DFT results

| Crystal | Symmetry | System | Method | Remark | Result |
|---|---|---|---|---|---|
| orthorhombic ordered Cd₀.₄Hg₀.₆S₀.₈Se₀.₂ | #44 | - | MACE-MPA-0 (machine-learned potential) | - | volume 28 Å^3/atom |
| tetragonal TaFeNi₂ | #123 | - | r2SCAN meta-GGA | - | magnetization M 0.2 μB per atom |
| Mn4Ru8SbAs3 | Pm-3m | -2.25% uniaxial strain along [001] | PET-OMat-S (machine-learned potential) | - | strain energy per atom 4.111 meV atom⁻¹; uniaxial stress (+ tensile, − compressive) -4.191 GPa |
| orthorhombic strontium peroxide | #62 | +1% (010) biaxial strain | DFT (PBEsol) | - | calculated VBM–CBM gap 2.5 eV |
| RaCaScBiO6 | F-43m | - | HSE06 hybrid DFT | - | calculated smallest direct gap 3.720 eV |
| tetragonal Mn₃FePt₂ | #123 | lattice parameters set to Mn₃FeNi₂ values | r2SCAN meta-GGA | doubtful: the run may have ended in a false, metastable or unconverged electronic or spin state | density of states within about 0.2 eV of the Fermi energy 0.866 states/eV per atom; near-EF spin polarization 8.74 %; highest spin moment of any atom 3.098 μ_B |
| rhombohedral CdMnSe₂ | #160 | - | rSCAN | not the ground state | volume 27 Å^3/atom |
| rhombohedral titanium nitride bromide | #166 | lattice parameters set to ZrNBr values | MACE-MPA-0+D3(BJ) (machine-learned potential) | - | GH 13.67 GPa; aggregate Young's modulus Y (VRH) 33.19 GPa; C11 71.03 GPa; C12 33.73 GPa; C33 13.49 GPa; C44 10.85 GPa |
| monoclinic C₂₈H₁₆N₂ | #15 | under an applied pressure of 1.5 GPa | vdW-DF2 | - | calculated smallest direct gap 1.513 eV |
| tetragonal ZrTiMoCo | #99 | - | PET-OMat-S (machine-learned potential) | - | volume 16 Å^3/atom |
| Ta2N | P-31m | +2.4% uniaxial strain along [1-100] | r2SCAN meta-GGA | - | mean strain normal to the load axis -0.644 % |
| orthorhombic AgPS | #62 | under an applied pressure of 2 GPa | HSE06 hybrid DFT | - | distance from phosphorus to the furthest atom in its first coordination sphere 2.415 Å; relative volume change -3.222 % |